Hf4SnPbAs6 (space group I-42m) was studied in HSE06, where its electronic density of states near the Fermi level (within about 0.4 eV) equals 0.347 states/eV per atom.
Pt3GeSe4Te4 (space group Cm) was studied in optB88-vdW, where its electronic density of states near the Fermi level (within about 0.4 eV) equals 0.362 states/eV per atom.